Calculated properties

1. film of P-42<sub>1</sub>c Pd<sub>4</sub>Se(100) on I-4 ZnAl<sub>2</sub>Se<sub>4</sub>(100): r2SCAN+rVV10 shortest film–substrate distance 2.42 Å, dipole-induced potential shift at the interface -0.839 eV
2. I-42m Cu2HgGeS4(001) on Pm-3m SrTiO3(100): r2SCAN+rVV10 with HSE06 band edges VBO (Cu<sub>2</sub>HgGeS<sub>4</sub> relative to SrTiO<sub>3</sub>) 1.45 eV, CBO (Cu<sub>2</sub>HgGeS<sub>4</sub> relative to SrTiO<sub>3</sub>) -0.807 eV
3. WTeS on phosphorene: HSE06 with r2SCAN's spin-orbit shift theoretical band gap E<sub>g</sub> of phosphorene 1.55 eV, theoretical band gap E<sub>g</sub> of WTeS 1.65 eV
4. P6<sub>3</sub>/mmc C(0001)/P2<sub>1</sub>/c XeF<sub>3</sub>(10-1) interface: r2SCAN+rVV10 with HSE06 band edges (remark: this method failed a lab check: a barrier's change between two metals on one substrate) electron injection barrier 0.306 eV, hole injection barrier 3.93 eV
5. Fm-3m HfO<sub>2</sub>(111) on a Pnma SrCaSi(001) substrate: r2SCAN+rVV10 with HSE06 band edges VBO (HfO<sub>2</sub> relative to SrCaSi) -4.27 eV, CBO (HfO<sub>2</sub> relative to SrCaSi) 0.323 eV
6. 1L α-In<sub>2</sub>Se<sub>3</sub> (tetrahedral In down)/Pt(100): r2SCAN+rVV10 with HSE06 band edges (remark: the sheet didn't stay whole; this method failed a lab check: a barrier's change between two contacts, against spectra) electron injection barrier 0.300 eV, hole injection barrier 1.24 eV
7. film of Fm-3m Pd(111) on P-31m Ta<sub>2</sub>N(10-10), fit 2: r2SCAN+rVV10 separation work 4.65 J/m^2, shortest film–substrate distance 2.23 Å, Φ(Pd) − Φ(Ta<sub>2</sub>N) 1.09 eV
8. a-Al<sub>2</sub>O<sub>3</sub>–Sr<sub>3</sub>Nb interface: DFT-r2SCAN (remark: a learned potential made the glass) vacuum work function of the separated metal slab 2.58 eV
9. I4<sub>1</sub>/amd BaCu<sub>2</sub>O<sub>2</sub>(100) on a P4<sub>2</sub>/mnm MnF<sub>2</sub>(101) substrate: r2SCAN+rVV10 with HSE06 band edges VBO (BaCu<sub>2</sub>O<sub>2</sub> relative to MnF<sub>2</sub>) 1.21 eV, CBO (BaCu<sub>2</sub>O<sub>2</sub> relative to MnF<sub>2</sub>) -1.03 eV
10. film of P-3m1 CaMg<sub>2</sub>Sb<sub>2</sub>(0001) on Pn-3m SiC<sub>2</sub>N<sub>4</sub>(111): r2SCAN+rVV10 shortest film–substrate distance 2.13 Å
11. GaSb<sub>0.25</sub>As<sub>0.75</sub>/GaSb<sub>0.4375</sub>As<sub>0.5625</sub> interface, coherently strained to (001)-oriented GaAs: HSE06+SOC CBO (GaSb0.4375As0.5625 relative to GaSb0.25As0.75) 0.130 eV, VBO (GaSb0.25As0.75 relative to GaSb0.4375As0.5625) -0.205 eV, theoretical band gap E<sub>g</sub> of GaSb0.25As0.75 0.941 eV, theoretical band gap E<sub>g</sub> of GaSb0.4375As0.5625 0.866 eV
12. film of Pbcn W<sub>2</sub>C(010) on Fm-3m Li<sub>3</sub>Sb(111): r2SCAN+rVV10 shortest film–substrate distance 2.01 Å